Computed values

- intermetallic Y$_{2}$Ru$_{3}$Ni in R-3m, rhombohedral: optB88-vdW D(E) averaged from about 0.2 eV below to about 0.2 eV above E$_{F}$ 0.738 states/eV per atom
- YAl2Ge2 in P-3m1: MS2 D(E) averaged from about 0.2 eV below to about 0.2 eV above E$_{F}$ 0.318 states/eV per atom
- LiMgPdSn-type VFeCoSi: PBEsol D(E) averaged from about 0.2 eV below to about 0.2 eV above E$_{F}$ 0.558 states/eV per atom, ⟨v$_{F}$⟩ 1.967 10⁵ m/s, spin polarisation in the vicinity of the Fermi level 83.49 %, maximum site-projected spin moment 1.064 μB
- Ti3Mo2 in R-3m, +1% biaxial strain in the (0001) plane: optB88-vdW D(E) averaged from about 0.2 eV below to about 0.2 eV above E$_{F}$ 1.324 states/eV per atom, elastic strain energy 2.556 meV atom⁻¹, average in-plane stress (tensile positive) 2.668 GPa
- titanium nitride (Ti$_{4}$N$_{3}$) in Cmmm, orthorhombic: HSEsol D(E) averaged from about 0.2 eV below to about 0.2 eV above E$_{F}$ 0.388 states/eV per atom
- hafnium tantalum niobium carbide (HfTaNbC$_{3}$) in Imm2, orthorhombic, -1.5% [100] uniaxial strain: r2SCAN D(E) averaged from about 0.2 eV below to about 0.2 eV above E$_{F}$ 0.285 states/eV per atom, elastic strain energy 4.258 meV atom⁻¹, uniaxial stress (+ tensile, − compressive) -7.895 GPa
- tin germanide (SnGe) in P-6m2, hexagonal, +1.5% [0001] uniaxial strain: LDA (VWN) D(E) averaged from about 0.2 eV below to about 0.2 eV above E$_{F}$ 0.075 states/eV per atom
- intermetallic Hf$_{8}$Pd in I4/mmm, tetragonal, 3 GPa: r2SCAN D(E) averaged from about 0.2 eV below to about 0.2 eV above E$_{F}$ 1.306 states/eV per atom
- Co6SiGe2 in P-62m: LDA (VWN) D(E) averaged from about 0.2 eV below to about 0.2 eV above E$_{F}$ 1.410 states/eV per atom, spin polarisation in the vicinity of the Fermi level -49.05 %, maximum site-projected spin moment 0.755 μB
- intermetallic Hf$_{2}$Mo in P4/mmm, tetragonal, in the unit cell of Ta$_{2}$Mo: mBEEF D(E) averaged from about 0.2 eV below to about 0.2 eV above E$_{F}$ 1.226 states/eV per atom
- YCo$_{2}$BSi in I4mm, tetragonal, in the unit cell of ScCo$_{2}$BSi: PBEsol D(E) averaged from about 0.2 eV below to about 0.2 eV above E$_{F}$ 0.375 states/eV per atom, ħω_p (directional average) 5.005 eV, in-plane Drude plasma frequency 4.162 eV, bare c-axis plasma frequency ω$_{p}$,c 6.365 eV, direction-averaged ρλ 11.10 10⁻¹⁶ Ω m², ρλ perpendicular to the c-axis 14.81 10⁻¹⁶ Ω m²
- intermetallic MgCuAl in Imma, orthorhombic, 20 GPa: PBEsol D(E) averaged from about 0.2 eV below to about 0.2 eV above E$_{F}$ 0.199 states/eV per atom